Formula & System & Method & Cr displacement from the ideal lattice site [Å] \\
\hline
alpha-Al$_2$O$_3$ & chromium at the aluminum position, -1 charge state with 4 unpaired e⁻ & DFT (r2SCAN) & 0.09 \\